{"formula": "ferroelectric TaLiO₃", "sg": "R3c, no. 161", "case": "P-on-Ta substitution", "xc": "G₀W₀@r2SCAN + r2SCAN relaxation energies", "remark": "the host's gap is unsure; the carriers probably lie mostly on the host's atoms; not converged with the cell's size; not checked against measurements", "E(+2/0) - E_VBM [eV]": 1.79}
{"formula": "near-interface oxygen vacancy at SiO₂/4H-SiC(1-100)", "case": "2.0 Å into the amorphous SiO2 from interface 1, at a site bonded to 2 Si", "xc": "HSE06 hybrid DFT", "remark": "one site in one model; a nearby site is lower; a lower state of another sort isn't counted; this method missed its lab check", "effective correlation energy U_eff at charge state +1 [eV]": -0.60}
{"formula": "the reaction Co(CO)3(NO)* → Co(CO)2(NO)* + CO* on Si-terminated CoSi2(111) precovered with 8.1 Cl per nm²", "case": "1.12 nm² cell", "xc": "r2SCAN+rVV10//rev-vdW-DF2", "remark": "the same calculation in rev-vdW-DF2 missed its lab check on clean surfaces' barriers; the surface itself rearranges", "forward activation barrier from the adsorbed reactant [eV]": 1.70, "ETS relative to the gas-phase reactant [eV]": 1.35}
{"formula": "the reaction Ni(acac)2(g) + 2 SiH2Cl2(g) → NiSi(s) + 2 Hacac(g) + SiCl2(g) + 2 HCl(g)", "case": "Hacac: acetylacetone (enol), acac: acetylacetonate", "xc": "RPBE//rev-vdW-DF2", "remark": "this method missed its lab check, putting depositions too far uphill", "electronic reaction energy ΔEr [eV]": 1.21, "ΔG at 200 °C with each gas at 1 bar [eV]": -0.28, "ΔG at 300 °C with each gas at 1 bar [eV]": -0.58, "ΔG at 400 °C with each gas at 1 bar [eV]": -0.88}
{"formula": "bare (10-10) β-Si₃N₄", "case": "surface N atom (bonded to H and 2 Si; donating an H bond to N; level with the adsorbate-free surface's top heavy atom) beside reacted Hf(NMe2)4 (split into C6H17HfN3 (on N and Si), H (on N) and C2H6N (on Si)), coverage 0.76 per nm²", "xc": "r2SCAN on r2SCAN+rVV10 geometries", "remark": "other products may be lower", "Bader effective charge of nitrogen in the ground state [e]": -2.05, "Bader charge of N with the core hole (hole charge included) [e]": -1.59}
{"formula": "NaCl", "sg": "Fm-3m, no. 225", "case": "in shear on (110) along [1-10], other stresses relaxed", "xc": "r2SCAN meta-GGA", "remark": "past the first instability in r2SCAN", "d_min(Na–Cl) at peak stress (neighbor pairs of the unstrained lattice) [Å]": 2.65, "max. Na-Cl interatomic distance at max. stress (zero-strain neighbor list) [Å]": 3.22}
{"formula": "amorphous InZnO_x (In/Zn = 1/2)", "case": "O atom (bonded to 1 In and 3 Zn at 1.99 to 2.19 Å), defect-free, quenched sample 7", "xc": "HSE06 on r2SCAN geometries", "remark": "such values missed their lab check; a learned potential made the glass", "electric quadrupole coupling constant C_Q of the O-17 nucleus [MHz]": 1.60}
{"formula": "Si₂N₂O film on the Si(001) substrate", "case": "N atom (bonded to 3 Si at 1.76 to 1.78 Å; 2.4 Å from the defect's centre; 0.2 Å into the Si from the interface) at an O vacancy (charge 0; 0.5 Å into the amorphous Si2N2O from the interface) in a stack", "xc": "PBEsol ΔSCF on HSE06 geometries", "remark": "atoms' shifts narrowly missed their lab check; one small model of the interface", "XPS binding-energy shift of N 1s from the same atom's defect-free value [eV]": 0.16, "N 1s core-level shift in the initial-state approximation, with respect to the same atom in the absence of the defect [eV]": 0.24, "contribution of final-state screening to the nitrogen 1s XPS shift compared with the same atom without the defect [eV]": -0.08}
{"formula": "LuCu2", "sg": "Imma", "xc": "r2SCAN meta-GGA", "remark": "not checked against measurements", "λ": 0.396, "a-axis transport EPC constant": 0.425, "b-axis transport EPC constant": 0.378, "λtr along the c axis": 0.404, "ω_log [meV]": 9.68}
{"formula": "amorphous SiO₂ with an OH coverage of 4.1 nm⁻²", "case": "etch step (*O)2SiF2 + HF(g) → (*O)SiF3 + *OH (HF breaking the Si-O back bond), at a site where one Si atom starts bonded to F at 1.58, F at 1.58, O at 1.59, O at 1.61 Å, 1.45 nm² cell", "xc": "HSE06-D3(BJ)//r2SCAN+rVV10", "remark": "r2SCAN+rVV10 missed its lab check on barriers; one patch of a glass that a learned potential made; one site of one small amorphous model; the surface is metastable, as it has a lower form", "intrinsic activation energy (relative to the adsorbed reactant) [eV]": 1.14}
{"formula": "V_O + H near the interface of amorphous HfO₂ on single-layer MoS₂", "case": "1.1 Å into the amorphous HfO2 from interface 1", "xc": "r2SCAN+rVV10", "remark": "one site in one model; a metastable level in HSE06; the passivant doesn't stay bonded at the defect; includes a wider rearrangement of the stack; a broken-symmetry spin state; its depth differs with its charge; the same calculation in HSE06 missed its lab check", "(0/-1) charge transition level above the VBM of monolayer MoS₂ [eV]": 1.37}
{"formula": "a free-standing (110) film of 4 cation layers cut from α-PbO2-type (Pbcn) SnO2", "case": "indexed on a 4.7 × 5.7 × 5.2 Å cell, with 2 HF taken up on each face per 39 Å² cell", "xc": "r2SCAN+rVV10", "remark": "not checked against measurements", "E_surf (mean of both faces, relative to the crystal and free HF at 0 K) [J m-2]": -0.31, "total energy minus the energies of bulk rutile (P42/mnm) and isolated HF at 0 K [meV per cation]": -52.4, "energy of the parent bulk crystal relative to bulk rutile (P42/mnm) [meV per cation]": 41.3, "energy of adsorption on the initially bare film, per HF (negative when energetically favoured) [eV]": -2.453}